Ga4PSb3 (R3m), In substituting for Ga (site 1 of 4), 1 in 16 / SG4 / mean density of states in a window of roughly ±0.4 eV centred on EF 0.066 states/eV per atom
Sc2AgGa (Fm-3m), Pb substituting for Ga, 1 in 8 / DFT-PBEsol / mean density of states in a window of roughly ±0.4 eV centred on EF 0.827 states/eV per atom
tetragonal Y₂SiSe (P4/mmm, tetragonal), Va_Si× defect, 32-atom cell / DFT-HSE06 / mean density of states in a window of roughly ±0.4 eV centred on EF 0.241 states/eV per atom
orthorhombic Hf₄Ir₃Cu (Pmm2, orthorhombic), Ni_Cu defect, 1 in 4 / optB88-vdW / mean density of states in a window of roughly ±0.4 eV centred on EF 0.620 states/eV per atom
NbIr (P4/mmm), Rh substituting for Nb, 6.25% Rh / OFR2 / mean density of states in a window of roughly ±0.4 eV centred on EF 0.753 states/eV per atom
tetragonal ytterbium orthovanadate (YbVO₄) (I4₁/amd, tetragonal) / DFT-r2SCAN / mean density of states in a window of roughly ±0.4 eV centred on EF 0.185 states/eV per atom / spin polarization around the Fermi energy -81.66 % / maximum local spin moment 0.984 μB
body-centered cubic tungsten, Pd_W defect, 1 in 32 / DFT-HSE06 / mean density of states in a window of roughly ±0.4 eV centred on EF 0.362 states/eV per atom
cubic HfIr₃ (Pm3̄m, cubic) / sX-LDA / mean density of states in a window of roughly ±0.4 eV centred on EF 0.553 states/eV per atom
triclinic Mg₂Au₉ (P1̄, triclinic), Va_Mg× defect, 33-atom cell / r²SCAN+SOC / mean density of states in a window of roughly ±0.4 eV centred on EF 0.266 states/eV per atom
D022 niobium trialuminide, Sc_Nb defect, 11.1% Sc / TM / mean density of states in a window of roughly ±0.4 eV centred on EF 0.227 states/eV per atom
rhombohedral La₃CoBi (R3̄m, rhombohedral) / DFT-HSE06 / mean density of states in a window of roughly ±0.4 eV centred on EF 0.725 states/eV per atom
tetragonal CaNiSb₂ (P4/nmm, tetragonal) / BLYP / mean density of states in a window of roughly ±0.4 eV centred on EF 0.572 states/eV per atom
orthorhombic Au₇AgIn₆Sn₂ (Pmm2, orthorhombic), Au_In× defect (site 4 of 4), 32-atom cell / HISS / mean density of states in a window of roughly ±0.4 eV centred on EF 0.283 states/eV per atom
monoclinic Ga₂Al₂N₃As (Cm, monoclinic) / r²SCAN+SOC / mean density of states in a window of roughly ±0.4 eV centred on EF 0.040 states/eV per atom
hexagonal Ti₂GaN (P6₃/mmc, hexagonal), In_Ti defect, 6.25% In / rMS-RPBEl / mean density of states in a window of roughly ±0.4 eV centred on EF 0.430 states/eV per atom
C15 TaV2 (Fd-3m) / MS1 / mean density of states in a window of roughly ±0.4 eV centred on EF 1.272 states/eV per atom